First-principles data

- uncovered (110) surface of SnO2 with the rutile structure, ordered monolayer of the amine C18H39N (R-NH2 → RNH2*, R = octadecyl): optB88-vdW on rev-vdW-DF2 geometries (remark: not checked against measurements; sensitive to the slab's thickness; a small difference, which magnifies errors) reaction energy per added molecule (on going from 2.33 to 3.11 per nm², negative if favourable) -3.3 eV
- baddeleyite (ZrO2), hydrogen interstitial neighboring an yttrium atom occupying a zirconium lattice site, global-minimum configuration found for each charge state: DD-r²SCAN (remark: not checked against measurements) lowest principal value of the elastic dipole (positive if it expands the crystal) (charge 0) 4.4 eV, middle principal value of the elastic dipole (positive if it expands the crystal) (charge 0) 8.8 eV, highest principal value of the elastic dipole (positive if it expands the crystal) (charge 0) 13.9 eV